Calculated properties

- cyclo[CH(SiH2)CHCHCHCH]* on Si-terminated NbSi2(10-12): rev-vdW-DF2 shortest Si–Nb bond length between adsorbate and surface 2.69 angstrom, shortest Si(adsorbate)–Si(surface) bond length 2.72 angstrom, shortest H–Nb bond length between adsorbate and surface 1.95 angstrom, shortest C–Si bond length between adsorbate and surface 1.93 angstrom, shortest C–Nb bond length between adsorbate and surface 2.77 angstrom, d_max(Si-H) within the adsorbate 1.63 angstrom